Calculated properties

formula	symmetry	system	theory	remark	result
Ru (ruthenium metal)	P6$_{3}$/mmc, hexagonal	N diffusing interstitially, at the highest saddle for diffusion along [001], N next to 3 Ru	r2SCAN	rough, from a coarse k-mesh	relaxation volume 9.9 Å³
alpha-gallium(III) nitride	-	F–P complex (F$_{\mathrm{i}}$–P$_{\mathrm{N}}$), in its lowest form at each charge	HSE06	not checked against measurements	relaxation volume (charge +1, Fermi level at the valence band top) 22.0 Å³; relaxation volume (charge +1, Fermi level at the conduction band bottom) 28.1 Å³; slope of the formation energy with tensile biaxial strain in the (001) plane (charge +1, Fermi level at the valence band top) -381 meV/%; slope of the formation energy with tensile strain under uniaxial stress along [100] (charge +1, Fermi level at the valence band top, minimum over orientations) -160 meV/%; slope of the formation energy with tensile strain under uniaxial stress along [100] (charge +1, Fermi level at the valence band top, maximum over orientations) -114 meV/%
α-quartz SiO2	P3221	As on Si's site next to interstitial F, in its lowest form at each charge	DD-r²SCAN	not checked against measurements	relaxation volume (charge +1, Fermi level at the valence band top) 5.9 Å³; relaxation volume (charge +1, Fermi level at the conduction band bottom) 26.6 Å³
diamond cubic silicon	-	Fe–Al complex (Fe$_{\mathrm{i}}$–Al$_{\mathrm{Si}}$), in its lowest form at each charge	HSE06	-	relaxation volume (charge 0) 9.3 Å³; slope of the formation energy with tensile biaxial strain in the (001) plane (charge 0) -72 meV/%; slope of the formation energy with tensile strain under uniaxial stress along [110] (charge 0, minimum over orientations) -45 meV/%; slope of the formation energy with tensile strain under uniaxial stress along [110] (charge 0, maximum over orientations) -22 meV/%